Computed values

compound; symmetry; case; method; interatomic distance of the most elongated Cu-S neighbor pair at 0% strain in tension [Å]; interatomic distance of the most elongated Cu-S neighbor pair at 1% strain in tension [Å]; interatomic distance of the most elongated Cu-S neighbor pair at 2.5% strain in tension [Å]; interatomic distance of the most elongated Cu-S neighbor pair at 5% strain in tension [Å]; interatomic distance of the most elongated Cu-S neighbor pair at 6.2% strain in tension [Å]; interatomic distance of the most elongated Cu-S neighbor pair at 7.5% strain in tension [Å]
Cu; #225; periodically ordered alloy containing 1 S_Cu per 16 Cu lattice sites, neutral Cu15S cell of symmetry Im-3m, in tension along [110], other stresses relaxed; DFT (r2SCAN); 2.578; 2.612; 2.664; 2.748; 2.787; 2.824